Computed values

crystal	space group	method	result
Zn2NCl	Pna21	an optimally tuned hybrid (PBE-based)	tuned share of exact exchange at short range 22.8 %; spread of the Wannier function that it's tuned on 1.55 Å²
YMnSn2	Pbam, No. 55	DFT-r2SCAN	energy of the cheapest swap of two unlike atoms 1.46 eV